First-principles data

- alpha-Al2O3, H_{i}-Va_{O} associate, defect charge 0, electron spin 1/2, point symmetry ~C1: DFT-HSE06 (remark: this charge is never the stable one) total spin population on the Al atoms 0.50 electrons, total spin population on the H atoms 0.23 electrons, total spin population on the O atoms 0.27 electrons
- α-quartz O2Si (space group P3_221, trigonal), N_{O}-Al_{Si} associate, q = 0, S = 1, approximate C1 symmetry: PBEsol on HSE06 geometries total spin population on the Al atoms 0.00 electrons, total spin population on the N atoms 1.66 electrons, total spin population on the O atoms 0.33 electrons, total spin population on the Si atoms 0.02 electrons
- wurtzite AlN (space group P63mc), interstitial N, charge -2, spin 1/2, about Cs symmetry: PBEsol on HSE06 geometries (remark: this charge is never the stable one) total spin population on the Al atoms 0.10 electrons, total spin population on the N atoms 0.90 electrons